Computed values

r²SCAN run on adsorbate-free W(100), one impact of a neutral 8 eV He atom, incident along the normal, on a line that passes 1.19 Å from W at the top and 1.11 Å from W 1.5 Å below the top, slab at 0 K, at the moment of the greatest force on the projectile (remark: not checked against measurements; one trajectory, not a mean) finished: potential energy U, with U = 0 for the slab at rest and the projectile infinitely far away = 4.01 eV
r²SCAN+rVV10 on r²SCAN geometries run on Si(100)-(2×1):Cl with one Cl per dimer Si atom, one impact of a neutral 50 eV Ar atom, incident along the normal, aimed at a point 0.1 Å from the highest atom, which is Cl, on a line that passes 0.10 Å from Cl 1.9 Å above the top and 0.67 Å from Si at the top, slab at 0 K, at the moment of the greatest force on the projectile (remark: not checked against measurements; one trajectory, not a mean) finished: potential energy U, with U = 0 for the slab at rest and the projectile infinitely far away = 26.39 eV
r²SCAN run on bare Pt(111), one impact of a neutral 14.3 eV Xe atom, incident at 45° from the normal, on a line that passes 1.17 Å from Pt at the top and 1.94 Å from Pt at the top, slab at 0 K, at the moment of the greatest force on the projectile (remark: not checked against measurements; one trajectory, not a mean) finished: potential energy U, with U = 0 for the slab at rest and the projectile infinitely far away = 5.95 eV